DFT results

- the reaction Cu(hfac)(cod)(g) + 1/2 HCOOH(g) → Cu(s) + Hhfac(g) + cod(g) + 1/2 CO2(g), Hhfac: hexafluoroacetylacetone (enol), cod: 1,5-cyclooctadiene, hfac: hexafluoroacetylacetonate: rev-vdW-DF2 (remark: this method missed its lab check, putting depositions too far uphill) ΔE$_{elec}$ of reaction -0.01 eV, reaction free energy ΔG(T = 200 °C, p$_i$ = 1 bar for each gas) -0.84 eV, reaction free energy ΔG(T = 300 °C, p$_i$ = 1 bar for each gas) -1.00 eV, reaction free energy ΔG(T = 400 °C, p$_i$ = 1 bar for each gas) -1.16 eV
- perovskite-phase CaTiO$_3$ with La occupying 1 of the Ca sites and Sc occupying 1 of the Ti sites in 8 formula units, P1, one SQS, σ$_{ij}$ = 0: r²SCAN+rVV10 (remark: not checked against measurements) normalised weight w_O at the valence band edge 0.95, Ti character of the CBM 0.95